DFT results

When K4CdCl6 (space group R-3c) is calculated with HSE06, the computed band gap is 5.52 eV.
We ran HSE06 on Pr15ScI16O80 (space group C2) (remark: 4f levels left out) and found that its computed band gap is 3.14 eV.